First-principles data

We ran r²SCAN on the point defect Sc$_{Sn}$ (site 1 of 4) in ordered Sn$_{0.5}$Ge$_{0.5}$ (P3m1) (25% Sc doping) and found that its calculated ε(lowest unoccupied) − ε(highest occupied) is 0.000 eV.